Simulation summary

| compound | case | theory | remark | adsorption energy (negative if bound) [eV] |
|---|---|---|---|---|
| Si(OEt)4 adsorbed on α-cristobalite SiO2(101) with 4.9 single silanols per nm² | coverage 0.61 per nm², intact | HSE06-D3//r²SCAN+rVV10 | the same calculation in r2SCAN+rVV10 missed its lab check | -1.39 |